DFT results

According to r2SCAN+rVV10, a vertical Bi2Se3/Sb2Te3 heterostructure of monolayers (remark: unreliable, as it has next to no gap) has an interlayer binding energy of 15.1 meV/Å^2, an interlayer spacing of 3.42 Å and an interface dipole of 0.355 eV.

At the r2SCAN+rVV10 level, a vertical ZrS3/SiH heterostructure of monolayers shows an interlayer binding energy of 9.88 meV/Å^2, an interlayer spacing of 2.63 Å and an interface dipole of -0.0307 eV.

At the r2SCAN+rVV10 level, a vertical MgAl2S4/MoO3 heterostructure of monolayers (remark: unreliable, as it has next to no gap) shows an interlayer binding energy of 11.4 meV/Å^2 and an interlayer spacing of 3.06 Å.

At the r2SCAN+rVV10 level, a vertical GeSe/WSi2N4 heterostructure of monolayers shows an interlayer binding energy of 19.1 meV/Å^2, an interlayer spacing of 3.32 Å and an interface dipole of 0.209 eV.

According to r2SCAN+rVV10, a vertical MgPSe3/ZrSSe heterostructure of monolayers has an interlayer binding energy of 12.9 meV/Å^2, an interlayer spacing of 3.48 Å and an interface dipole of -0.124 eV.

At the r2SCAN+rVV10 level, SnSe2 on MoSi2N4 shows an interlayer binding energy of 15.9 meV/Å^2, an interlayer spacing of 3.43 Å and an interface dipole of 0.121 eV.

At the r2SCAN+rVV10 level, a vertical MoSSe/ZrSSe heterostructure of monolayers shows an interlayer binding energy of 15.8 meV/Å^2, an interlayer spacing of 3.49 Å and an interface dipole of -0.0923 eV.

At the r2SCAN+rVV10 level, a vertical ZrS2/MoTeSe heterostructure of monolayers shows an interlayer binding energy of 15.8 meV/Å^2, an interlayer spacing of 3.35 Å and an interface dipole of 0.115 eV.

According to r2SCAN+rVV10, a vertical MoS2/HfSSe heterostructure of monolayers has an interlayer binding energy of 15.8 meV/Å^2, an interlayer spacing of 3.41 Å and an interface dipole of -0.00493 eV.

According to r2SCAN+rVV10, a vertical HfS2/MoSe2 heterostructure of monolayers has an interlayer binding energy of 15.5 meV/Å^2, an interlayer spacing of 3.47 Å and an interface dipole of 0.0476 eV.

According to r2SCAN+rVV10, a vertical MoO3/MoSe2 heterostructure of monolayers (remark: unreliable, as it has next to no gap) has an interlayer binding energy of 12.3 meV/Å^2 and an interlayer spacing of 3.01 Å.

At the r2SCAN+rVV10 level, ZrS2 on HfSeS shows an interlayer binding energy of 13.6 meV/Å^2, an interlayer spacing of 3.30 Å and an interface dipole of 0.0327 eV.